DFT results

GaN (hexagonal, P63mc) with 6.25% Pb occupancy on the Ga site (2.7×10²¹ cm⁻³), without spin-orbit coupling, periodic arrangement of neutral dopant atoms, undoped bulk r2SCAN cell dimensions by HSE06 on r²SCAN geometries (remark: not checked against measurements; its carriers are neither clearly free nor bound) => valence-band shift ΔEv relative to the undoped crystal, aligned at the host cores 0.022 eV, unfolded weight at the valence band edge Ev 83 %, Pb share of the VB edge 3.0 %
P-4m2 phase of GaAlAs2 with tellurium substituted for 3.12% of its arsenic atoms (6.8×10²⁰ dopants per cm³), periodically doped ordered alloy, neutral impurities, r2SCAN cell parameters from before doping, excluding SOC by HSE06 on r²SCAN geometries (remark: not checked against measurements) => valence-band shift ΔEv relative to the undoped crystal, aligned at the host cores -0.051 eV, unfolded weight at the valence band edge Ev 100 %, Te share of the VB edge 2.8 %, CBM energy of the doped crystal relative to the pristine CBM, after alignment at the host cores -0.055 eV, retained spectral weight at the conduction band minimum (CBM) 99 %, Te character of the CBM 1.3 %
AlSb (F-43m) with Si replacing 3.12% of the Al atoms (5.4×10²⁰ cm⁻³), periodic dopant array, charge state q = 0, cell fixed to the undoped r2SCAN+rVV10 lattice, no SOC by r²SCAN (remark: not checked against measurements; its carriers are neither clearly free nor bound) => valence-band shift ΔEv relative to the undoped crystal, aligned at the host cores -0.023 eV, unfolded weight at the valence band edge Ev 100 %, Si share of the VB edge 0.4 %
AlAs (F-43m) with Se replacing 1.56% of the As atoms (3.4×10²⁰ cm⁻³), without spin-orbit coupling, periodic arrangement of neutral dopant atoms, undoped bulk r2SCAN cell dimensions by r²SCAN (remark: not checked against measurements) => valence-band shift ΔEv relative to the undoped crystal, aligned at the host cores -0.023 eV, unfolded weight at the valence band edge Ev 98 %, Se share of the VB edge 0.4 %, CBM energy of the doped crystal relative to the pristine CBM, after alignment at the host cores -0.028 eV, retained spectral weight at the conduction band minimum (CBM) 99 %, Se character of the CBM 1.7 %